First-principles data

Calculations on a P_S center (site 2 of 3) in tetragonal MgHg₄S₅ (I4̄m2, no. 119) (10% P) with GGA-PBEsol yield a lattice constant a of 4.095 Å, a lattice constant c of 29.56 Å, a mean distance from the doped site to its 4 nearest neighbours of 2.460 Å and a change in volume per atom of -0.358 %.